Calculated properties

* N atom adsorbed on Mo(110) at a F precoverage of 10.7 nm⁻², in-plane cell area 1.12 nm²: r2SCAN+rVV10//rev-vdW-DF2 (remark: the same calculation in rev-vdW-DF2 missed its lab check on clean surfaces; the layer rearranges into a higher form than its reference, and a lower one may exist; the layer has a lower arrangement that the search missed) formation energy (against NH3(g) and H2(g)) -0.59 eV, change in adsorption energy from the clean surface (positive if weaker) 0.36 eV
* adsorbed CH3NC(CH3)NC on Ru(10-15): rev-vdW-DF2 (remark: this method missed its lab check) formation energy (against CH4(g), NH3(g) and H2(g)) 3.16 eV
* cyclo[CCHCHCHCH] adsorbed on Mo/Si-terminated tetragonal MoSi2(110): RPBE//rev-vdW-DF2 (remark: the same calculation in rev-vdW-DF2 missed its lab check) formation energy (against CH4(g) and H2(g)) 6.75 eV
* F_i in a-InGaZnO4, fluoride site in the -1 state, F bound to 3 Zn (2.07, 2.10, 2.11 Å), EF at the CB edge, vs. ½F2: DD-PBE0 (remark: a learned potential made the glass; not checked against measurements; one site in one model; includes a lasting rearrangement of the glass) formation energy (charge -1) -3.61 eV